First-principles data

crystal  symmetry  system  functional  result
Y2Al3As2  C2/m  (001) surface, 14.0 Å film  GGA-PBEsol  density of states within about 0.2 eV of the Fermi energy 0.338 states/eV per atom
AlGa<sub>2</sub>N<sub>3</sub>  No. 36  -  PBE+D3(BJ)  enthalpy of mixing ΔH<sub>mix</sub> from the P63mc end members AlN and GaN 1.083 meV atom⁻¹